Q: What does PBEsol on r2SCAN+rVV10 geometries give for a free-standing (001) slab of antipolar orthorhombic (Pbca) ZrO2 with 6 cation layers (indexed with a = 10.1 Å, b = 5.3 Å, c = 5.1 Å, no adsorbates, Y-doped in the second cation layer, 2 Y on Zr sites and 1 O vacancy per 53 Å² cell) (remark: the same calculation in r2SCAN+rVV10 missed its lab check; the doped film is only metastable with the dopants in the middle; includes a rearrangement of a face with the dopants in the middle)?
A: The segregation energy from the film's middle (negative if favorable) is -0.537 eV per Y.

Q: What does one-shot HSE06 on r2SCAN+rVV10 orbitals and geometries give for an m-Hf0.5Zr0.5O2 (001) slab in vacuum (P21/c, 6 cation layers) (Hf and Zr in alternate planes, 2×1 cell, bare, doped with 1 Y for Hf and 1 interstitial H per 53 Å² cell, dopants in the second cation layer at the face with the lower vacuum level before doping) (remark: the same calculation in r2SCAN+rVV10 missed its lab check; includes a move of the H to the surface)?
A: The segregation energy from the film's middle (negative if favorable) is -1.068 eV per Y.